Computed values

Σ3 (55-1)/(117)[1-10] asymmetric tilt grain boundary in fcc Cu, pulled along its normal at 0 K with the lateral lattice held, 53-site bicrystal 2.5 Å across at its narrowest with boundaries 13 Å apart, 450 eV cutoff, strain counted from the clean bicrystal's length, tension positive
functional: r2SCAN
remark: not fully relaxed
normal stress (at 15% strain): 9.5 GPa
normal stress (at 18% strain): 8.0 GPa